First-principles data

UIr2 (space group Fd-3m) by r²SCAN (remark: doubtful) → longitudinal speed of sound in a polycrystal 4.308 km/s, transverse speed of sound in a polycrystal 2.305 km/s, elastic Debye temperature 293.5 K [lab value: Debye temperature 227 K (MgCu2 type, polycrystal, calorimetric, low-temperature specific heat)]
AuGeSb (space group #216) by rev-vdW-DF2 → density of states within about 0.2 eV of the Fermi level 0.287 states/eV per atom, mean Fermi velocity 7.734 10⁵ m/s